Within r2SCAN+rVV10, an unsupported 8-cation-layer Hf0.5Zr0.5O2 (110) slab cleaved from the monoclinic P21/c phase (Hf/Zr alternating plane by plane, after adsorption of 1 HF per side per 38 Å² cell) (remark: not checked against measurements; sensitive to the arrangement of H) is found to have an effective coordination number in cation layer 7 (counted from the face with the higher vacuum level) of 6.8 and an effective coordination number in cation layer 8 (counted from the face with the higher vacuum level) of 5.8.